[r2SCAN+rVV10] monoclinic GaInCs2Se4 in C2/m, monoclinic: mass fraction released as Se in the first step = 6.2 %
[r2SCAN+rVV10] monoclinic BiCs2SbSe4 in P2_1, monoclinic: mass fraction released as Se in the first step = 8.7 %
[r2SCAN] orthorhombic ThBaSe3 in Pnma, orthorhombic, species: Se, start: crystal: mass fraction released as Se in the first step = 13.0 %
[r2SCAN+rVV10] BaCaSe2 in R-3m: mass fraction released as Se in the first step = 23.5 %